tetragonal Pb4SSe3 [P4/mmm, no. 123], uniaxial strain ε = -3% along [001]
functional: PET-OMat-S (machine-learned potential)
E_strained − E_unstrained: 10.42 meV atom⁻¹
uniaxial tensile stress (negative in compression): -4.049 GPa

half-Heusler HfNiSn [F-43m, no. 216], uniaxial [111] strain of -4.5%, laterally clamped
functional: DFT-PBE
E_strained − E_unstrained: 29.91 meV atom⁻¹
uniaxial tensile stress (negative in compression): -11.53 GPa

orthorhombic AgCuAu2Sn2 [Immm, no. 71], +2% biaxial (010) strain at constant perpendicular cell length
functional: DFT-PBE
remark: doubtful
E_strained − E_unstrained: 8.068 meV atom⁻¹

4H-Ge, (0001) biaxial strain, ε = -1.2%
functional: PET-OMat-S (machine-learned potential)
E_strained − E_unstrained: 3.109 meV atom⁻¹
mean biaxial stress (tension positive): -1.776 GPa

orthorhombic Hf4ZrN5 [Immm, no. 71], (001) biaxial strain, ε = +0.5%
functional: PET-OMAD-S (machine-learned potential)
E_strained − E_unstrained: 0.939 meV atom⁻¹
mean biaxial stress (tension positive): 2.603 GPa

rhombohedral PtNi2Cu4 [R3m, no. 160], uniaxial strain ε = -1% along [0001]
functional: EAM (force field)
E_strained − E_unstrained: 0.818 meV atom⁻¹
uniaxial tensile stress (negative in compression): -2.217 GPa

monoclinic SnGeSi2O8 [C2, no. 5], (001) biaxial strain, ε = +3%
functional: PET-MAD-S 1.6 (machine-learned potential)
E_strained − E_unstrained: 3.186 meV atom⁻¹
mean biaxial stress (tension positive): 1.076 GPa

tetragonal Ti3Ta2Ru4Cu [P4mm, no. 99], (001) biaxial strain, ε = +0.8%
functional: MACE-MPA-0 (machine-learned potential)
E_strained − E_unstrained: 1.480 meV atom⁻¹
mean biaxial stress (tension positive): 1.939 GPa

monoclinic MgZn5O6 [Cm, no. 8], (001) biaxial strain, ε = +2.4%
functional: rigid-ion Morse (force field)
E_strained − E_unstrained: 6.122 meV atom⁻¹
mean biaxial stress (tension positive): 3.070 GPa

rhombohedral CdAl2GeO6 [R3, no. 146], sheared by +2.25% between the [1-100] and [11-20] axes
functional: PET-MAD-S 1.6+D3(BJ) (machine-learned potential)
E_strained − E_unstrained: 1.819 meV atom⁻¹
τ: 2.702 GPa

trigonal HgZnSe2 [P3m1, no. 156], (10-10) biaxial strain, ε = +0.8%
functional: TPSS
E_strained − E_unstrained: 0.179 meV atom⁻¹
mean biaxial stress (tension positive): 0.604 GPa

orthorhombic GeSc2Se2Te2 [Imm2, no. 44], uniaxial strain ε = -2% along [001]
functional: DFT-PBE
E_strained − E_unstrained: 3.442 meV atom⁻¹
uniaxial tensile stress (negative in compression): -2.142 GPa

β-Si3N4, uniaxial [0001] strain of +2%, laterally clamped
functional: GFN1-xTB (tight binding)
E_strained − E_unstrained: 5.171 meV atom⁻¹
uniaxial tensile stress (negative in compression): 7.165 GPa

trigonal Cu2InAlO4 [P-3m1, no. 164], +1.6% biaxial (0001) strain at constant perpendicular cell length
functional: SevenNet-0+D3(BJ) (machine-learned potential)
E_strained − E_unstrained: 4.685 meV atom⁻¹
mean biaxial stress (tension positive): 3.853 GPa

tetragonal Fe2Pt3Co3 [P4mm, no. 99], (001) biaxial strain, ε = +0.8%
functional: MACE-MPA-0 (machine-learned potential)
E_strained − E_unstrained: 1.279 meV atom⁻¹
mean biaxial stress (tension positive): 1.873 GPa

rhombohedral LaCeH6 [R-3m, no. 166], (11-20) biaxial strain, ε = +1.5%
functional: MACE-MPA-0 (machine-learned potential)
E_strained − E_unstrained: 2.618 meV atom⁻¹
mean biaxial stress (tension positive): 2.634 GPa

rhombohedral RuCo3Si4 [R3, no. 146], sheared by +3% between the [0001] and [1-100] axes
functional: PET-OMat-S (machine-learned potential)
E_strained − E_unstrained: 3.380 meV atom⁻¹
τ: 3.169 GPa

trigonal MgGeN2 [P3m1, no. 156], (0001) biaxial strain, ε = +2%
functional: PBE+D3(BJ)
E_strained − E_unstrained: 8.841 meV atom⁻¹
mean biaxial stress (tension positive): 5.566 GPa

monoclinic Mg4SeTe3 [Cm, no. 8], +3% biaxial (001) strain at constant perpendicular cell length
functional: PET-OMAD-S (machine-learned potential)
E_strained − E_unstrained: 13.43 meV atom⁻¹
mean biaxial stress (tension positive): 2.177 GPa

monoclinic Mo4S7Se [Cm, no. 8], (100) biaxial strain, ε = +0.8%
functional: GFN1-xTB (tight binding)
remark: doubtful: it relaxed to a cell whose proportions differ from the given one's by over 8%
E_strained − E_unstrained: 1.315 meV atom⁻¹
mean biaxial stress (tension positive): 1.422 GPa

orthorhombic Hf3ZrO8 [Pmm2, no. 25], uniaxial strain ε = +2% along [010]
functional: SevenNet-l3i5 (machine-learned potential)
E_strained − E_unstrained: 2.726 meV atom⁻¹
uniaxial tensile stress (negative in compression): 3.830 GPa

BaTiO3 [C2221], +1.6% biaxial strain in the (001) plane
functional: PET-OMAD-S+D3(BJ) (machine-learned potential)
E_strained − E_unstrained: 5.752 meV atom⁻¹
mean biaxial stress (tension positive): 4.399 GPa

tetragonal ZnO [P4/mmm, no. 123], (001) biaxial strain, ε = -1.2%
functional: DFT (LDA)
E_strained − E_unstrained: 8.512 meV atom⁻¹

Pb4SnSe5 [I4/mmm], +2% biaxial strain in the (001) plane, other dimensions held
functional: LAK
E_strained − E_unstrained: 8.770 meV atom⁻¹
mean biaxial stress (tension positive): 2.150 GPa

monoclinic W3MoSe4Te4 [Pm, no. 6], sheared by +3.6% between the [001] and [010] axes
functional: rVV10
E_strained − E_unstrained: 1.438 meV atom⁻¹
τ: 0.500 GPa

CdI2-type HfS2, uniaxial [11-20] strain of +2%, laterally clamped
functional: PBE+D3(BJ)
E_strained − E_unstrained: 3.626 meV atom⁻¹
uniaxial tensile stress (negative in compression): 2.778 GPa

In2Ga2SSe3 [P3m1], +2% biaxial strain in the (0001) plane
functional: PBE+D4
E_strained − E_unstrained: 5.018 meV atom⁻¹
mean biaxial stress (tension positive): 1.635 GPa

rhombohedral ZnSnAsSb [R3m, no. 160], uniaxial strain ε = +2% along [1-100]
functional: DFT-PBEsol
E_strained − E_unstrained: 2.467 meV atom⁻¹
uniaxial tensile stress (negative in compression): 1.446 GPa

monoclinic ZnSnO3 [P2/c, no. 13], (001) biaxial strain, ε = -3%
functional: DFT-r2SCAN
E_strained − E_unstrained: 16.90 meV atom⁻¹
mean biaxial stress (tension positive): -8.355 GPa

orthorhombic SiGe [Pmma, no. 51], +2.4% biaxial (100) strain at constant perpendicular cell length
functional: PW91
E_strained − E_unstrained: 14.16 meV atom⁻¹
mean biaxial stress (tension positive): 4.058 GPa

trigonal GaAlPSb [P3m1, no. 156], (0001) biaxial strain, ε = +2%
functional: PET-OMAD-S (machine-learned potential)
E_strained − E_unstrained: 7.093 meV atom⁻¹
mean biaxial stress (tension positive): 2.241 GPa

orthorhombic MgFeCr4O8 [Imm2, no. 44], uniaxial strain ε = +0.75% along [100]
functional: SevenNet-0 (machine-learned potential)
remark: doubtful
E_strained − E_unstrained: 0.195 meV atom⁻¹
uniaxial tensile stress (negative in compression): 0.776 GPa